crystal, space group, system, method, remark, empty surface state depth below EC [eV], scalar surface stress ½ Tr f (positive if tensile) [N/m]
α-quartz SiO2, P3221, "(01-11) surface, ending in O over Si", r2SCAN meta-GGA, -, 0.37, 1.3
SrBiO2Br, Cmcm, "(101) surface, ending in SrBiO2Br over SrBiO2Br", r2SCAN meta-GGA, -, 0.49, 0.2
sulvanite Cu₃NbS₄, -, "(100) slab, outermost layer half a plane of Cu, subsurface 2 S", r2SCAN meta-GGA, -, 0.24, -0.1
MnSnGeO₆, P4₂nm, "(110) slab, outermost layer 2 O, subsurface O", r²SCAN+U, -, 0.79, 1.1
β-Sr₂SiO₄, P2₁/c, "(010) slab, outermost layer half a plane of Sr₂O₂, subsurface Sr", r2SCAN meta-GGA, -, 1.66, 0.8
Sr₂Ni(SeO₃)₃, P1̄, "(11̄0) slab, outermost layer O, subsurface SeO", r²SCAN+U, -, 0.45, 0.6
LaMg₂NbN₄, Pmn2₁, "(110) slab, outermost layer La, subsurface N", r2SCAN meta-GGA, -, 0.56, 1.0
Sr₅Mo₂N₇, P1̄, "(010) slab, outermost layer Sr, subsurface N and N", r2SCAN meta-GGA, -, 0.73, -0.5
Ba₃Sn₂P₄, P2₁/c, "(100) slab, outermost layer Ba (out of BaSn), subsurface half a plane of P, half a plane of P, Sn, 2 Ba, Sn (out of BaSn) and P", r²SCAN+rVV10, "The ionisation energy lies outside the usual range, so it may be wrong", 0.80, 0.4
B1 ZnO, -, "(210) slab, outermost layer ZnO, subsurface ZnO", r2SCAN meta-GGA, -, 0.15, 1.5
Sr2Ga2S5, Pbca, "(001) surface, ending in Sr over S", r2SCAN meta-GGA, -, 0.18, 0.2
PdAuF5, P-1, "(010) surface, ending in half a plane of Au over F", r2SCAN meta-GGA, -, 0.21, 0.9
AgMnPO₄, P1̄, "(011) slab, outermost layer 2 O, subsurface 2 O and Ag₂MnP₂", r²SCAN+U, -, 0.21, 2.1
Tl₆TeO₆, R3̄, "(112̄0) slab, outermost layer Tl, subsurface O", r2SCAN meta-GGA, -, 0.14, 0.3
Cs₃PuO₄(OH)₂·3H₂O, C2/c, "(100) slab, outermost layer half a plane of CsO, subsurface H", r2SCAN meta-GGA, -, 0.11, 0.3
Ba₄Fe₃Se₁₀, P2₁/c, "(010) slab, outermost layer Se, subsurface half a plane of Fe, Se, Se, Ba, Ba and Fe", r²SCAN+rVV10, -, 0.37, 0.3
InAlW₂O₈, P3̄m1, "(0001) slab, outermost layer half a plane of In, subsurface O", r²SCAN+U, -, 0.36, 0.6
Ba3SiO, Pnma, "(001) surface, ending in 2 Ba over Ba", r²SCAN+rVV10, -, 0.10, 0.8
CaIn2As2, R-3m, "(0001) surface, ending in In over As", r²SCAN+rVV10, -, 0.20, -0.7
SrCo₃(P₂O₇)₂, P2₁/c, "(100) slab, outermost layer O (out of PO), subsurface half a plane of Sr, P (out of PO) and O", r²SCAN+U, -, 0.15, 0.4
Cs₂Te₂, Pbam, "(110) slab, outermost layer Cs, subsurface Te", r²SCAN+rVV10, -, 0.12, -0.3
CuTi₂O₂(PO₄)₂, P2₁/c, "(102̄) slab, outermost layer O, subsurface O and Ti", r2SCAN meta-GGA, -, 0.41, 4.3
Sr₂NbN₃, C2/c, "(010) slab, outermost layer 2 Sr, subsurface 2 N", r2SCAN meta-GGA, -, 1.06, 0.8
BaGe₂P₂, P4₂mc, "(100) slab, outermost layer half a plane of Ba, subsurface Ge", r2SCAN meta-GGA, -, 0.30, -0.6